First-principles data

## Al2Fe4Pt (#166), at a pressure of 2 GPa
PBEsol results
lattice parameter a: 4.033 Å
length of lattice vector c: 18.01 Å
calculated density: 9.278 g/cm3
mean nearest-neighbour distance: 2.428 Å
average Pt-site bond length (8 nearest neighbors): 2.538 Å

## ordered Ga0.25Al0.75N (#160)
r2SCAN results
single-crystal elastic constant C33: 458.9 GPa
single-crystal elastic constant C44: 109.3 GPa
Poisson's ratio (Hill): 0.247
Vickers hardness (empirical model): 19.16 GPa
longitudinal wave velocity of the polycrystalline aggregate: 9.687 km s⁻¹
transverse elastic wave velocity in the polycrystal: 5.616 km s⁻¹

## ordered CdS0.75Se0.25 (#25)
rev-vdW-DF2 results
electronic DOS in a window of about ±0.2 eV centered on the Fermi energy: 0.042 states/eV per atom

## Br2CaH4O2 (#12)
MACE-MPA-0 (machine-learned potential) results
lowest q = 0 optical phonon frequency ν_opt (minus sign if imaginary): 33.22 1/cm

## AgInSn2Te4 (#10), +1.5% (100) biaxial strain
rMS-RPBEl results
electronic DOS in a window of about ±0.2 eV centered on the Fermi energy: 0.390 states/eV per atom

## VBr3 (C2/m), spins alternating (100) planes
r2SCAN+D3(BJ) results
remark: doubtful: the cell isn't fully relaxed
electronic DOS in a window of about ±0.4 eV centered on the Fermi energy: 0.935 states/eV per atom

## Au3Cu2Sb (#65)
HSE06 results
volume per atom: 17.0 Å3/atom

## Cu2Pd4SiY (#166), -0.75% (0001) biaxial strain
r2SCAN results
lattice parameter a: 4.345 Å
length of lattice vector c: 22.23 Å
calculated density: 9.182 g/cm3
mean nearest-neighbour distance: 2.518 Å
shortest Si nearest-neighbour distance: 2.329 Å
maximum distance from Si to its first-shell neighbors: 2.612 Å

## Al4GeSnTe2 (#82), +2.4% [110] uniaxial strain
ωB97X results
theoretical minimum direct energy gap: 5.311 eV

## Cu2Sc2Sn (#127)
PET-MAD-S 1.6 (machine-learned potential) results
remark: without LO-TO splitting
highest Γ-point phonon frequency: 245 1/cm

## Fe2ZrGa2 (I4/mmm)
PBEsol results
volume per atom: 14.9 Å3/atom

## Fe6Ir2PdPt (#99)
PBEsol results
remark: not the ground state
volume per atom: 12.5 Å3/atom

## CeF6K2 (#189)
PET-OMat-S (machine-learned potential) results
single-crystal elastic constant C44: 16.16 GPa
Poisson's ratio (Hill): 0.291
longitudinal wave velocity of the polycrystalline aggregate: 4.283 km s⁻¹
transverse elastic wave velocity in the polycrystal: 2.325 km s⁻¹
θD from the mean sound velocity: 307.1 K

## SrO2 (I4/mmm)
r2SCAN results
remark: doubtful
mh* (harmonic average over directions): 2.427 m₀

## Cu2Ir3Pd (#99)
SevenNet-l3i5 (machine-learned potential) results
formation energy per atom: 0.11 eV/atom

## Co12PdRu3 (#187)
PBEsol results
electronic DOS in a window of about ±0.4 eV centered on the Fermi energy: 1.169 states/eV per atom
electron spin polarization in an energy window around EF: -15.48 %
highest spin moment of any atom: 1.620 μB

## InS (Pnnm), -3% uniaxial strain along [100]
PBEsol results
remark: doubtful: it relaxed to a cell whose proportions differ from the given one's by over 8%
me*: 0.22 m₀
lab value: unstrained InS (orthorhombic, Pnnm): electron mass 0.4 m_e

## NiSn (#12)
BEEF-vdW results
electronic DOS in a window of about ±0.2 eV centered on the Fermi energy: 0.392 states/eV per atom

## ordered W0.25Mo0.75 (#10), +0.75% [001] uniaxial strain
EAM (force field) results
volume per atom: 15.8 Å3/atom

## Te2V (#58)
HSE06 results
remark: not the ground state
net magnetic moment μ: 0.00 μ_B/atom

## Al7Co (#225)
HSE06 results
electronic DOS in a window of about ±0.2 eV centered on the Fermi energy: 0.418 states/eV per atom

## Cl2HK (#166)
AM05 results
lowest q = 0 optical phonon frequency ν_opt (minus sign if imaginary): 76.05 1/cm

## IrNi2PtSc2 (#15)
PET-OMat-S (machine-learned potential) results
volume per atom: 15.4 Å3/atom

## FeNi6W (#123), at a pressure of 2.5 GPa
LDA results
electronic DOS in a window of about ±0.2 eV centered on the Fermi energy: 1.252 states/eV per atom
electron spin polarization in an energy window around EF: -44.71 %
highest spin moment of any atom: 2.791 μB